Calculated properties

neutral Ti atom interacting with a neutral Ir atom in vacuum, lowest state found, positive when the dipole vector (− to +) points toward Ir by scalar-relativistic r2SCAN => dipole moment (1.3 Å apart) -0.07 D, dipole moment (1.4 Å apart) -0.34 D, dipole moment (1.5 Å apart) -0.51 D, dipole moment (1.6 Å apart) -0.87 D, dipole moment (1.8 Å apart) -2.08 D
gaseous Sn(O2CH), name: (formato)tin by ωB97M-V without VV10//ωB97X-D3(BJ) => dipole moment 0.37 D
neutral Cs atom interacting with a neutral Os atom in vacuum, lowest state found, positive when the dipole vector (− to +) points toward Os by scalar-relativistic r2SCAN => dipole moment (1.5 Å apart) -0.49 D, dipole moment (1.6 Å apart) -0.13 D, dipole moment (1.8 Å apart) -1.05 D, dipole moment (2 Å apart) -2.42 D, dipole moment (2.2 Å apart) -5.45 D, dipole moment (2.4 Å apart) -6.33 D
gaseous Al2(C6H11O)2Cl4 (C6H11O has SMILES [O-]C1CCCCC1), from the crystal with space group P-1, 1 formula unit per primitive cell by rev-vdW-DF2 => dipole moment 0.00 D, lowest harmonic wavenumber 21 cm-1, mean Al-Cl bond length 2.110 Å, mean Al-O bond length 1.829 Å